DFT results

ordered AlAs0.5Sb0.5 (P3m1, no. 156) | DFT (PBEsol) | bulk modulus: 61 GPa
AgCuAs2S2 (Pmn21, no. 31) | PET-OMat-S (machine-learned potential) | bulk modulus: 56 GPa
Zr6CN5 (C2/m) | PET-MAD-S 1.6 (machine-learned potential) | bulk modulus: 212 GPa
Zr3TiN2 (Amm2) | DFT (PBE) | bulk modulus: 179 GPa
FeTeS (Pmn21, no. 31) | SevenNet-l3i5 (machine-learned potential) | bulk modulus: 137 GPa
InGaSe2 (Pm) | PET-OMat-S+D3(BJ) (machine-learned potential) | bulk modulus: 28 GPa
ordered GaSb0.25As0.5P0.25 (P-42m, no. 111) | PET-OMat-S (machine-learned potential) | bulk modulus: 57 GPa
In2Ga4P5As (Pm, no. 6) | GFN1-xTB (tight binding) | bulk modulus: 70 GPa